Simulation summary

At the PBEsol level, lead substituted into the Σ9 (221)[1-10] symmetric tilt grain boundary of fcc copper (one lead atom for every 0.39 nm² of grain boundary, elongated normal to it at 0 K with transverse dimensions constrained, 80-site bicrystal of least width 5.1 Å, boundaries separated by 12 Å, strain based on the clean bicrystal's length, positive values tensile) shows a normal stress at 18% strain of 14.8 GPa, a normal stress at 18.75% strain of 13.5 GPa and a normal stress at 19.5% strain of 13.6 GPa.

At the RPBE level, the Σ9 (221)[1-10] symmetric tilt grain boundary in fcc Ag (pulled along its normal at 0 K with the lateral lattice held, 80-site bicrystal 5.8 Å across at its narrowest with boundaries 14 Å apart, 450 eV cutoff, strain counted from the clean bicrystal's length, tension positive) (remark: not fully relaxed) shows a normal stress at 18% strain of 3.5 GPa.